First-principles data

* rhombohedral Cu$_4$Ni$_3$ [#160]: rev-vdW-DF2 average DOS within approximately ±0.4 eV of the Fermi level 0.944 states/eV per atom, spin polarization near the Fermi level -20.78 %, largest single-site spin moment (m$_{max}$) 0.425 μ_B
* Y4GeBiSe2 [P2/m]: mBEEF average DOS within approximately ±0.4 eV of the Fermi level 0.270 states/eV per atom
* orthorhombic Mo$_5$NbTi [#42], Cr-for-Mo substitution (Cr$_{Mo}$) (site 4 of 5), Cr doping level: 5%: HSE06 hybrid DFT average DOS within approximately ±0.4 eV of the Fermi level 0.628 states/eV per atom
* Ni2Cu4Al9 [P-3m1], Cd substituting for Cu (next to 8 Al and 3 Ni), 1 in 12: AM05 average DOS within approximately ±0.4 eV of the Fermi level 0.238 states/eV per atom
* trigonal TaSi$_4$C$_5$ [#156], Bi-for-Ta substitution (Bi$_{Ta}$), 1 out of 4: WC average DOS within approximately ±0.4 eV of the Fermi level 0.184 states/eV per atom
* orthorhombic AlIn$_2$N$_2$As [#44], neutral F interstitial (F$_{i}$), 30-atom host supercell: vdW-DF2 average DOS within approximately ±0.4 eV of the Fermi level 0.092 states/eV per atom
* CaAg2 [Imma], neutral Ag-on-Ca antisite, 24-atom cell: HSE12 average DOS within approximately ±0.4 eV of the Fermi level 0.314 states/eV per atom
* cubic AlNi$_7$ [#225], neutral Ni vacancy defect (Vac$_{Ni}$) (next to 12 Ni), 32-atom host supercell: r2SCAN meta-GGA average DOS within approximately ±0.4 eV of the Fermi level 0.934 states/eV per atom, spin polarization near the Fermi level -64.59 %, total spin magnetic moment of the cell 15.78 μ_B, largest single-site spin moment (m$_{max}$) 0.953 μ_B
* Ta2W3MoN6 [P3m1], neutral N vacancy (next to 3 Mo and 1 W), 48-atom cell: DFT (PBEsol) average DOS within approximately ±0.4 eV of the Fermi level 0.593 states/eV per atom
* tetragonal Ni$_5$CrP [#123], Se-for-P substitution (Se$_{P}$), 1 out of 4: DFT (PBEsol) average DOS within approximately ±0.4 eV of the Fermi level 0.891 states/eV per atom, spin polarization near the Fermi level 57.26 %, total spin magnetic moment of the cell 12.49 μ_B, largest single-site spin moment (m$_{max}$) 2.305 μ_B
* cubic SnAuYCa [#216], Zr-for-Ca substitution (Zr$_{Ca}$), Zr doping level: 25%: SCAN+rVV10 average DOS within approximately ±0.4 eV of the Fermi level 0.548 states/eV per atom
* Hf3PdNiAuAl3 [No. 143], neutral H_i, simulation box of 27 atoms: HSE06 hybrid DFT average DOS within approximately ±0.4 eV of the Fermi level 0.351 states/eV per atom
* tetragonal Ga$_3$Cu$_4$Ca$_2$Si [#115], Au-for-Cu substitution (Au$_{Cu}$) (site 1 of 3), Au doping level: 25%: r2SCAN meta-GGA (remark: doubtful) average DOS within approximately ±0.4 eV of the Fermi level 0.374 states/eV per atom
* L12 FePd3 [Pm-3m], Ni substituting for Fe, 25% Ni: HISS (remark: doubtful: the cells may be in different spin or electronic states, so their differences needn't come from the stated change) average DOS within approximately ±0.4 eV of the Fermi level 0.511 states/eV per atom, spin polarization near the Fermi level -62.02 %, total spin magnetic moment of the cell 15.28 μ_B, largest single-site spin moment (m$_{max}$) 3.654 μ_B
* Ta10Ga6C [P-31m], Pb substituting for Ga, 1 in 12: DFT (PBEsol) average DOS within approximately ±0.4 eV of the Fermi level 0.436 states/eV per atom
* D022 Pd$_3$Ta [#139], Sn-for-Ta substitution (Sn$_{Ta}$), Sn doping level: 11.1%: HISS average DOS within approximately ±0.4 eV of the Fermi level 0.268 states/eV per atom
* rhombohedral TiVCN [#160], neutral C vacancy defect (Va$_{C}$) (next to 6 V), 32-atom host supercell: HSE06 hybrid DFT average DOS within approximately ±0.4 eV of the Fermi level 0.322 states/eV per atom
* tetragonal Al$_6$AgSr [#123], neutral Al vacancy defect (Vac$_{Al}$) (5-fold site), 32-atom host supercell: rSCAN average DOS within approximately ±0.4 eV of the Fermi level 0.266 states/eV per atom
* Ir3Ni [P4/mmm], Pt substituting for Ni, 1 in 8: TM average DOS within approximately ±0.4 eV of the Fermi level 1.140 states/eV per atom
* rhombohedral AlIn$_4$N$_3$P$_2$ [#160], C-for-N substitution (C$_{N}$) (next to 4 In), C doping level: 16.7%: OFR2 average DOS within approximately ±0.4 eV of the Fermi level 0.147 states/eV per atom
* hexagonal tungsten carbide: r²SCAN+D3(BJ) average DOS within approximately ±0.4 eV of the Fermi level 0.145 states/eV per atom
* rhombohedral Pt$_3$Ba$_8$S [#166], Sr-for-Ba substitution (Sr$_{Ba}$) (next to 2 Pt and 1 S), Sr doping level: 12.5%: optB88-vdW average DOS within approximately ±0.4 eV of the Fermi level 0.668 states/eV per atom
* Hf2Pd2Te7Cl [C2/m], close pair: HSE06 hybrid DFT average DOS within approximately ±0.4 eV of the Fermi level 0.277 states/eV per atom
* SrCaCu4Al6 [P6/mmm]: HSEsol (remark: doubtful) average DOS within approximately ±0.4 eV of the Fermi level 0.222 states/eV per atom
* hexagonal InZn$_3$Ag$_3$ [#176], neutral Ag vacancy defect (Vac$_{Ag}$), 28-atom host supercell: r²SCAN+D3(BJ)+SOC average DOS within approximately ±0.4 eV of the Fermi level 0.257 states/eV per atom
* InAl3N2P2 [P3m1], Ga substituting for Al (site 2 of 3), 1 in 12: r2SCAN meta-GGA average DOS within approximately ±0.4 eV of the Fermi level 0.076 states/eV per atom
* tetragonal Zn$_3$La$_2$Ca [#123], neutral Zn vacancy defect (Vac$_{Zn}$) (next to 8 La), 24-atom host supercell: r2SCAN meta-GGA average DOS within approximately ±0.4 eV of the Fermi level 0.835 states/eV per atom
* SrCa3Zn8 [Cm], neutral N interstitial, 36-atom cell: BEEF-vdW average DOS within approximately ±0.4 eV of the Fermi level 0.506 states/eV per atom
* orthorhombic InZr$_3$N [#63], O-for-N substitution (O$_{N}$), 1 out of 6: DFT (PBEsol) average DOS within approximately ±0.4 eV of the Fermi level 0.589 states/eV per atom
* triclinic Au$_{13}$Pt$_2$ [#2]: r2SCAN meta-GGA average DOS within approximately ±0.4 eV of the Fermi level 0.292 states/eV per atom
* monoclinic tungsten diarsenide [#12]: r²SCAN+rVV10 average DOS within approximately ±0.4 eV of the Fermi level 0.374 states/eV per atom
* hexagonal ditungsten trinitride [#194], C-for-N substitution (C$_{N}$) (3-fold site), 1 out of 24: DFT-LDA average DOS within approximately ±0.4 eV of the Fermi level 0.419 states/eV per atom